DFT results

1. InBP₂ in P3m1, No. 156, (112̄0) slab, film 7.3 angstroms in thickness: MACE-MPA-0 (machine-learned potential) surface energy 0.01 J/m2
2. rock salt HfN in Fm3̄m, No. 225, (001) slab, film 11.2 angstroms in thickness: BLYP (remark: doubtful: it includes the strain energy of another functional's geometry) surface energy 1.08 J/m2